DFT results

| Compound | Symmetry | Case | Method | Remark | Result |
|---|---|---|---|---|---|
| ordered Hf0.5Zr0.5O2 | P21 | Zr-site Re, atomically ordered alloy | DD-RSH-CAM | - | no-phonon line energy for hole trapping by the defect in charge state 0 3.37 eV; reorganization energy for hole capture by the q = 0 defect 1.30 eV; avg. phonon energy (h⁺ capture at q = 0) 70 meV; lower limit on the Huang–Rhys factor for hole capture by a center of charge 0 18.6; classical hole capture barrier from the configuration coordinate diagram (initial charge 0) 0.82 eV; vertical emission energy for radiative hole capture by the 0 state 2.06 eV |
| ordered Mg0.25Zn0.75Se | P-43m | Mg-site Bi, atomically ordered alloy | DD-RSH-CAM | a lower state may be missing | no-phonon line energy for hole trapping by the defect in charge state 0 2.64 eV; reorganization energy for hole capture by the q = 0 defect 0.82 eV; avg. phonon energy (h⁺ capture at q = 0) 14 meV; lower limit on the Huang–Rhys factor for hole capture by a center of charge 0 57.9; classical hole capture barrier from the configuration coordinate diagram (initial charge 0) 1.00 eV; vertical emission energy for radiative hole capture by the 0 state 1.82 eV |
| tetragonal BaTiO3 | P4mm | interstitial Li | DD-RSH-CAM | the perfect host is probably unstable at 0 K; a lower state may be missing; this method missed its lab check on levels | no-phonon line energy for hole trapping by the defect in charge state 0 3.65 eV; reorganization energy for hole capture by the q = 0 defect 0.82 eV; avg. phonon energy (h⁺ capture at q = 0) 84 meV; lower limit on the Huang–Rhys factor for hole capture by a center of charge 0 9.8; classical hole capture barrier from the configuration coordinate diagram (initial charge 0) 2.42 eV; vertical emission energy for radiative hole capture by the 0 state 2.82 eV |
| ordered Ga0.75Al0.25P | P-43m | Ga-site Li, atomically ordered alloy | DD-RSH-CAM | may be too deep | no-phonon line energy for electron trapping by the defect in charge state -1 1.62 eV; d_FC (electron capture, initial charge state -1) 0.37 eV; ⟨ħω⟩ (e⁻ capture, initial q = -1) 34 meV; lower-bound Huang-Rhys factor for capture of an electron by the defect with charge -1 10.9; classical ΔE_b for nonradiative electron capture at charge -1 1.05 eV; free-to-bound emission peak (radiative electron capture, initial q = -1) 1.25 eV |
| Mg3CdTe4 | P-43m | Sn on Te's site, an ordered alloy | r2SCAN+rVV10 with HSE06 band edges | - | no-phonon line energy for electron trapping by the defect in charge state +2 1.68 eV; d_FC (electron capture, initial charge state +2) 0.92 eV; luminescence band width at room temperature for capture of an electron by the defect with charge +2 0.52 eV |